| Crystal | Symmetry | Method | Remark | Softest optical mode frequency at q = 0 (negative if unstable) [cm⁻¹] |
|---|---|---|---|---|
| Fe₄RuZr₅ | P4/mmm, #123 | r2SCAN | doubtful | 30.21 |
| La₅BaSb₆ | C2/m, #12 | MACE-MPA-0 (machine-learned potential) | - | 64.76 |
| Pb2TaRuO6 | R-3 | PBEsol | - | 42.24 |
| AlGaNSb | Cc, #9 | MACE-MPA-0 (machine-learned potential) | - | 65.67 |
| Pt₄Rh₄V | I4/mmm, #139 | PET-OMat-S (machine-learned potential) | - | 98.85 |
| SiSTe | P2₁/c, #14 | rev-vdW-DF2 | - | 41.84 |
| NiTiZr₂ | P4mm, #99 | MACE-MPA-0 (machine-learned potential) | - | 92.73 |
| MgLiCl₂Br | P2₁/m, #11 | PBEsol | - | 54.17 |
| Sn₂Mn₃ | R3̄m, #166 | r2SCAN | not the ground state; doubtful | 78.22 |
| GaZnSr | P6₃/mmc, #194 | PBEsol | doubtful: it relaxed to a cell whose proportions differ from the given one's by over 8% | 62.93 |
| Y4CuIn | P21/m | PET-MAD-S 1.6 (machine-learned potential) | - | 11.82 |
| CrV₂Ti | P4/mmm, #123 | PET-OMat-S (machine-learned potential) | - | 132.8 |
| Ti3Ni2 | P4/mmm | PET-OMat-S (machine-learned potential) | - | 59.07 |
| Al₃Ag₇ | Pmm2, #25 | EAM (force field) | - | 30.97 |
| GaZnMg | C2/m, #12 | PET-MAD-S 1.6 (machine-learned potential) | - | 72.01 |
| In₃Ti | I4/mmm, #139 | PET-OMAD-S (machine-learned potential) | - | 83.38 |